Calculated properties

Q: What does r2SCAN give for Si15C16P [#217]?
A: The width of the clear window above the lowest plasmon is 1.80 eV, the width of the hyperbolic range of photon energy is 0.00 eV, the chroma C* is 5, the lightness L* is 46, the redness a* is -3 and the yellowness b* is -5.

Q: What does r2SCAN give for Li4MgZr15N20 [P4/m]?
A: The width of the clear window above the lowest plasmon is 0.39 eV, the width of the hyperbolic range of photon energy is 0.00 eV, the chroma C* is 20, the lightness L* is 41, the redness a* is -12 and the yellowness b* is -16.

Task: estimate the r2SCAN result for LiPd3Ge2O6 [C2/m].
Answer: width of the clear window above the lowest plasmon 0.00 eV, width of the hyperbolic range of photon energy 0.86 eV, chroma C* 3, lightness L* 61, redness a* 3 and yellowness b* -1

Q: What does r2SCAN give for BaNi4F12 [#204]?
A: The width of the clear window above the lowest plasmon is 4.70 eV, the width of the hyperbolic range of photon energy is 0.00 eV, the chroma C* is 31, the lightness L* is 14, the redness a* is 30 and the yellowness b* is -9.

Q: What does r2SCAN give for TaNb2N4 [#123]?
A: The width of the clear window above the lowest plasmon is 0.00 eV, the width of the hyperbolic range of photon energy is 0.00 eV, the chroma C* is 15, the lightness L* is 71, the redness a* is -14 and the yellowness b* is -7.

Task: estimate the r2SCAN result for rock-salt zirconium(III) nitride [#225].
Answer: width of the clear window above the lowest plasmon 0.32 eV, width of the hyperbolic range of photon energy 0.00 eV, chroma C* 9, lightness L* 97, redness a* -2 and yellowness b* 9

Task: estimate the r2SCAN result for LiCaO [#131].
Answer: width of the clear window above the lowest plasmon 0.38 eV, width of the hyperbolic range of photon energy 0.26 eV, chroma C* 19, lightness L* 48, redness a* 5 and yellowness b* 18

Task: estimate the r2SCAN result for cubic perovskite SrNbO3.
Answer: width of the clear window above the lowest plasmon 0.51 eV, width of the hyperbolic range of photon energy 0.00 eV, chroma C* 86, lightness L* 67, redness a* 47 and yellowness b* 72